Formula	System	Method	Remark	Result
SiO₂(101) (α-cristobalite, 4.9 single silanols/nm²)	band of the O-H stretch of hydrogen-bonded OH bonded to Si (one mode per cell) at the reacting site after the step O-HfCl3* + iPrOH → O-HfCl2(OiPr)* + HCl (earlier: HfCl4 binds at O-H and loses Cl as HCl), supercell cross-section 1.6 nm²	DFT-PBEsol	not checked against measurements; another conformer than in r2SCAN+rVV10; the product may have lower forms	per-cell infrared absorption intensity for light polarized normal to the surface 160 km/mol
baddeleyite-type HfO₂	(W_Hf–La_Hf) defect complex, charge +1, atom: W with 7 O at 1.86 to 2.24 Å, part of the defect	DFT (r2SCAN)	-	net Bader charge on W in the ground state 3.03 e